Simulation summary

| Compound | Symmetry | Case | Method | Remark | Relative energy E_rel (reference: P6/mmm structure) [meV per atom] |
|---|---|---|---|---|---|
| titanium | R-3m, No. 166 | - | MEAM (force field) | - | -127.0 |
| Ca-Al compound CaAl2 | P6/mmm, No. 191 | P-3m1 symmetry prior to optimization | GGA-PBEsol | doubtful: it includes the strain energy of another functional's geometry | -2.43 |
| face-centered cubic niobium | - | - | EAM (force field) | - | 19.73 |